Computed values

dissociation of adsorbed CHCHO into adsorbed CHCO and H on Mo(111) / harmonic transition-state theory on rev-vdW-DF2 (remark: this method missed its lab check on barriers) / log₁₀ of the forward rate constant k$_f$ (s⁻¹) at 200 °C 9.4 / log₁₀ of the forward rate constant k$_f$ (s⁻¹) at 300 °C 10.0 / log₁₀ of the forward rate constant k$_f$ (s⁻¹) at 400 °C 10.4 / log10(k$_{rev}$/s⁻¹) at 300 °C, per site at unit coverages 4.5
the reaction Ru(cymene)(tmm)* → Ru(cyclo[C(CH(CH3)2)CHCHC(CH2)CHCH])(tmm)* + H* on Ru(0001) precovered with 5.0 H per nm², 1.59 nm² cell, cymene: p-cymene, tmm: trimethylenemethane / harmonic transition-state theory on RPBE//rev-vdW-DF2 (remark: the search may have missed a lower arrangement of the layer; may be too fast, as any rise to the separated fragments isn't counted; the reactant is unbound in this method, so this means little) / log₁₀ of the forward rate constant k$_f$ (s⁻¹) at 200 °C 10.9 / log₁₀ of the forward rate constant k$_f$ (s⁻¹) at 300 °C 11.2 / log₁₀ of the forward rate constant k$_f$ (s⁻¹) at 400 °C 11.5